A pair made of C replacing O and an interstitial F atom in alpha-quartz silicon dioxide (charge +1, C1 symmetry, local vibrational mode: the highest of 2, mainly a stretch of F-C) was studied in RPBE at r2SCAN's lattice (remark: its lab check passed, but had no case like this), where its harmonic wavenumber equals 1298 cm-1.
Within rev-vdW-DF2, CH$_3$CH$_2$CH$_3$* on Si-terminated TiSi$_2$(021) (C49 phase, cell with a < c < b) (remark: this method missed its lab check on binding energies) is found to have a harmonic free energy of adsorption at 10 Pa (200 °C) of 0.78 eV, a harmonic free energy of adsorption at 10 Pa (300 °C) of 0.98 eV and a harmonic free energy of adsorption at 10 Pa (400 °C) of 1.19 eV.